{"formula": "rhombohedral CdZn4S4Se", "sg": "R3m, no. 160", "case": "under +6.75% shear between [1-100] and [0001]", "xc": "Stillinger-Weber (force field)", "strain energy [meV/atom]": 8.579, "shear stress τ [GPa]": 2.002}
{"formula": "triclinic CuMnO2", "sg": "P-1, no. 2", "case": "(001) biaxial strain, ε = +4.5%", "xc": "MACE-MPA-0 (machine-learned potential)", "strain energy [meV/atom]": 25.50, "half-trace of the in-plane stress tensor (compression negative) [GPa]": 7.039}